crystal & case & functional & remark & average N adsorption energy referenced to gaseous NH3 less 3/2 H2, negative if exothermic [eV] \\
\hline
layer of N adatoms on Al/Ni-terminated NiAl(110) & 10.0 × 10¹⁴ N atoms/cm² & RPBE on rescaled rev-vdW-DF2 geometries & the same calculation in rev-vdW-DF2 missed its lab check on pure metals; the layer reconstructs the surface, and other reconstructions may be lower; metastable, as a structure with a displaced host atom lies over 1 eV lower & 1.31 \\
atomic N adlayer on the Si-terminated NiSi2(111) surface & 5.9 × 10¹⁴ N atoms/cm² & BEEF-vdW on rescaled rev-vdW-DF2 geometries & the same calculation in rev-vdW-DF2 missed its lab check on pure metals; the layer reconstructs the surface, and other reconstructions may be lower & 1.03 \\